DFT results

r²SCAN gives the Rh-Cu-Al compound Rh<sub>6</sub>CuAl<sub>5</sub> [Cmmm] a R(450 nm) of 51 %, a R(550 nm) of 50 %, a R(633 nm) of 52 % and a R(650 nm) of 53 %. HSE predicts that C10H18Cl2N2O4Zn [C2/c] has a computed smallest direct gap of 6.86 eV and a computed band gap in the presence of spin-orbit coupling of 6.74 eV. r²SCAN predicts that titanium sulfide (Ti<sub>5</sub>S<sub>4</sub>) [I4/m] has a L* of 76, a CIELAB red-green coordinate a* of -3, a CIELAB b* (+ yellow, − blue) of 4 and a chroma in the CIE L*a*b* colour space of 5. r²SCAN predicts that Ba2InHfO6 [Fm-3m] has an average Bader charge of Ba of 1.59 e, an average Bader charge of In of 1.98 e, an average Bader charge of Hf of 2.65 e and an average Bader charge of O of -1.30 e.